Calculated properties

Within r2SCAN+rVV10, an O atom (in Cl2OW; bonded to W) of reacted WOCl4 (split into Cl2OW (on Al and O) and 2 × Cl (on Al)) on clean α-Al$_{2}$O$_{3}$(0001) (coverage 0.73 per nm²) (remark: other products may be lower) is found to have a d(O–W) of 1.68 Å and a vertical distance above the highest heavy atom of the adsorbate-free surface of 2.4 Å.